{"formula": "monoclinic As₂Te₃", "case": "point defect Znᵢ", "xc": "r²SCAN+rVV10", "nearest-neighbour distance dNN of Zn (neighbour: As), charge +2 [Å]": 2.44, "nearest-neighbour distance dNN of Zn (neighbour: As), charge 0 [Å]": 2.43}
{"formula": "CuAu-ordered Ga₀.₅Al₀.₅As", "case": "point defect Zn(Ga), atomically ordered alloy", "xc": "DD-RSH-CAM", "nearest-neighbour distance dNN of Zn (neighbour: As), charge 0 [Å]": 2.46, "Zn off-site displacement, q = 0 [Å]": 0.01, "nearest-neighbour distance dNN of Zn (neighbour: As), charge -1 [Å]": 2.47, "Zn off-site displacement, q = -1 [Å]": 0.00}
{"formula": "ordered In₀.₇₅Al₀.₂₅As", "sg": "P4̄3m, no. 215", "case": "point defect Zn(In), atomically ordered alloy", "xc": "HSE06", "nearest-neighbour distance dNN of Zn (neighbour: As), charge -1 [Å]": 2.48, "Zn off-site displacement, q = -1 [Å]": 0.00}
{"formula": "cubic BAs", "sg": "#216", "case": "Zn-on-B substitution", "xc": "DD-RSH-CAM", "remark": "this charge state isn't settled", "nearest-neighbour distance dNN of Zn (neighbour: As), charge +1 [Å]": 2.24, "Zn off-site displacement, q = +1 [Å]": 0.04, "nearest-neighbour distance dNN of Zn (neighbour: As), charge 0 [Å]": 2.25, "Zn off-site displacement, q = 0 [Å]": 0.03, "nearest-neighbour distance dNN of Zn (neighbour: As), charge -1 [Å]": 2.25, "Zn off-site displacement, q = -1 [Å]": 0.02}